α-cristobalite SiO2(101) with 4.9 single silanols per nm², reaction O-Mn(C5H5)* + H2S → O-Mn(SH)* + CpH (co-reactant's ligand exchange; following O-H* + MnCp2 → O-Mn(C5H5)* + CpH; the grafted Mn is bonded to one O and one OH of the surface), 1.63 nm² cell by transition-state theory on HSE06-D3(BJ)//r2SCAN+rVV10 (remark: r2SCAN+rVV10 missed its lab check on barriers; the reference surface isn't in its lowest form; the reference surface relaxed to a lower form) => log10 of the rate constant in s⁻¹ from the adsorbed state at 300 °C 9.5, log10 of the rate constant in s⁻¹ from the adsorbed state at 400 °C 9.9
β-Si3N4(0001) with 6.0 NH2 and 6.0 NH per nm², etch step (*N)2(*NH)Si(OH) + HF(g) + H2O(g) → (*N)2SiF(OH)···*NH2 + H2O(g) (HF adding across the Si-N back bond (to *NH), with H2O as the proton's relay), 1.50 nm² cell by transition-state theory on r2SCAN+rVV10 (remark: this method missed its lab check on barriers; a proton is already shared or passed in the adsorbed state; the products lie above the transition state) => log10 of the rate constant in s⁻¹ for reaction from the adsorbed state at 25 °C -10.1, log10 of the rate constant in s⁻¹ for reaction from the adsorbed state at 250 °C -0.7, log10 of the rate constant in s⁻¹ for reaction from the adsorbed state at 600 °C 4.3
clean platinum (111) surface, reaction NMe2* + H* → HNMe2 (ligand's removal by adsorbed hydrogen; following HNMe2 → NMe2* + H*), 1.07 nm² slab cell by transition-state theory on rev-vdW-DF2//r2SCAN+rVV10 (remark: not checked against measurements; its electronic state is in doubt; the products lie above the transition state) => base-10 logarithm of the barrier-crossing rate constant in s⁻¹ at 100 °C 6.9, base-10 logarithm of the barrier-crossing rate constant in s⁻¹ at 200 °C 8.3, base-10 logarithm of the barrier-crossing rate constant in s⁻¹ at 300 °C 9.3, base-10 logarithm of the barrier-crossing rate constant in s⁻¹ at 400 °C 10.0
otherwise clean Ge(001)-2×1, reaction NH2* → NH* + H* (decomposition of an adsorbed fragment; the group's H moves to a surface Ge atom that is three or more bonds from its site, and its N atom bonds to a surface Ge atom that is bonded to its site) at the two atoms of one dimer (Ge-NH2 and Ge-H), 2.56 nm² cell by transition-state theory on rev-vdW-DF2//r2SCAN+rVV10 (remark: r2SCAN+rVV10 missed its lab check on barriers) => base-10 logarithm of the barrier-crossing rate constant in s⁻¹ at 300 °C -1.8, base-10 logarithm of the barrier-crossing rate constant in s⁻¹ at 400 °C 0.2, base-10 logarithm of the barrier-crossing rate constant in s⁻¹ at 500 °C 1.8
a-InGaZnO4 surface with an areal OH density of 6.9 × 10¹⁴ cm⁻², reaction O-H* + ZrCp(NMe2)3 → O-Zr(C5H5)(NMe2)2* + HNMe2 (first ligand exchange), periodic cell with a 1.16 nm² cross section by transition-state theory on r2SCAN+rVV10 (remark: this method missed its lab check on barriers; a barrierless path may exist; a higher saddle may lie on the way; one patch of a glass that a learned potential made) => log10 of the rate constant (s⁻¹) for reaction from the adsorbed state at 100 °C -2.4, log10 of the rate constant (s⁻¹) for reaction from the adsorbed state at 200 °C 0.8, log10 of the rate constant (s⁻¹) for reaction from the adsorbed state at 300 °C 2.9, log10 of the rate constant (s⁻¹) for reaction from the adsorbed state at 400 °C 4.4
clean GaAs(110) surface, reaction AsH2C(CH3)3(g) → AsHC(CH3)3* + H* (dissociative adsorption; AsHC(CH3)3 goes to the Ga atom and H to the As atom) at two bonded surface atoms (bare Ga and bare As), 1.35 nm² slab cell by transition-state theory on rev-vdW-DF2//r2SCAN+rVV10 (remark: r2SCAN+rVV10 missed its lab check on barriers) => log10 of the rate constant in s⁻¹ from the adsorbed state at 400 °C 4.8, log10 of the rate constant in s⁻¹ from the adsorbed state at 550 °C 6.3, log10 of the rate constant in s⁻¹ from the adsorbed state at 700 °C 7.3
H-covered AlN(0001), reaction InCH3(g) + H* → InH(CH3)* (insertion in a surface bond) at a surface Al atom, H on three top atoms in four, 1.00 nm² cell by transition-state theory on r2SCAN+rVV10 (remark: not checked against measurements; a lower path may exist) => log10 of the rate constant in s⁻¹ from the adsorbed state at 1100 °C 6.7, log10 of the rate constant in s⁻¹ from the adsorbed state at 1350 °C 7.7, log10 of the rate constant in s⁻¹ from the adsorbed state at 1600 °C 8.4
hydroxylated α-Al2O3(0001), with 15.3 bridging OH per nm², reaction O-H* + Al(acac)3 → O-Al(acac)2* + Hacac (first ligand exchange), 1.37 nm² cell by transition-state theory on r2SCAN+rVV10 (remark: this method missed its lab check on barriers; a higher saddle may lie on the way; crowded by its periodic images; other bonds change too; the products lie above the transition state) => log10 of the rate constant (s⁻¹) for reaction from the adsorbed state at 100 °C 1.4, log10 of the rate constant (s⁻¹) for reaction from the adsorbed state at 200 °C 3.8, log10 of the rate constant (s⁻¹) for reaction from the adsorbed state at 300 °C 5.4, log10 of the rate constant (s⁻¹) for reaction from the adsorbed state at 400 °C 6.5